- Cr2OsO6 (space group P42/mnm): PBE+U formation energy -1.95 eV/atom
- ordered Al0.625Ga0.375 (space group C2/m): PET-OMAD-S (machine-learned potential) (remark: doubtful) formation energy 0.02 eV/atom
- Ga3PAs2 (space group Imm2): PBE formation energy -0.36 eV/atom
- VPtSe4 (space group P-3m1): rev-vdW-DF2 formation energy -0.50 eV/atom
- rhombohedral BiFeO3 (space group R3c): PBE (remark: doubtful: it includes the strain energy of another functional's geometry) formation energy -1.26 eV/atom
- MnNiO3 (space group R3): PBEsol formation energy -1.39 eV/atom
- SnZnTi4C2 (space group P-6m2): PBEsol formation energy -0.70 eV/atom
- ordered Cd0.5Hg0.5S (space group Ima2): PBEsol formation energy -0.43 eV/atom
- ZnPbS2 (space group R-3m): LDA formation energy -0.56 eV/atom
- ordered PbS0.2Te0.8 (space group R3m): PBEsol formation energy -0.19 eV/atom
- Pb3S2Se (space group I4/mmm): SevenNet-l3i5 (machine-learned potential) formation energy -0.55 eV/atom
- NbAl2MgO6 (space group R32): PBEsol formation energy -2.72 eV/atom
- TiGeO4 (space group P-4m2): PBE formation energy -2.16 eV/atom
- MnRu2Ca3O9 (space group P1): PBE+U formation energy -2.34 eV/atom
- Zr3GeO8 (space group I-42m): PBEsol formation energy -3.11 eV/atom
- orthorhombic palladium monogermanide: PBEsol formation energy -0.50 eV/atom
- ordered SnHf0.5Zr0.5O3 (space group Fm-3m): MACE-MPA-0 (machine-learned potential) formation energy -2.50 eV/atom
- θ-dinickel silicide (space group P63/mmc): LDA (remark: doubtful: it includes the strain energy of another functional's geometry) formation energy -0.56 eV/atom; vs experimental value: Ni2Si (anti-PbCl2 type, low-temperature form, Pnma): formation enthalpy = -132 kJ/mol, or -0.455 eV/atom (298 K)
- Gd2TiAlO6 (space group P4/mmm): PBEsol formation energy -3.26 eV/atom
- La3Si2N3O4 (space group Immm): MACE-MPA-0 (machine-learned potential) formation energy -2.32 eV/atom
- Fe4P (space group P-43m): AM05 (remark: doubtful: it includes the strain energy of another functional's geometry) formation energy 0.58 eV/atom
- CuTaSe3 (space group Amm2): PBEsol formation energy -0.27 eV/atom
- Sc3NiBC3 (space group Cm): SevenNet-0 (machine-learned potential) formation energy -0.54 eV/atom
- Si3P4 (space group P63): LDA (remark: doubtful: it includes the strain energy of another functional's geometry) formation energy 0.07 eV/atom
- MoW2O9 (space group Cmmm): PBEsol formation energy -2.10 eV/atom
- InAlSb2 (space group P3m1): PBEsol formation energy -0.09 eV/atom
- AlB4N5 (space group R3m): PBEsol formation energy -1.15 eV/atom
- ZnCaAsI (space group Pmm2): PBEsol formation energy -0.71 eV/atom
- Zr3Ta3C4 (space group P3m1): PET-OMat-S (machine-learned potential) formation energy -0.57 eV/atom
- IrPt (space group Cmmm): PBEsol formation energy 0.23 eV/atom
- Ni2Co2RuSi10 (space group R-3m): PBE (remark: doubtful: it includes the strain energy of another functional's geometry) formation energy -0.35 eV/atom
- BiTaO4 (space group Cmmm), started as P2/m: MACE-MPA-0 (machine-learned potential) formation energy -2.29 eV/atom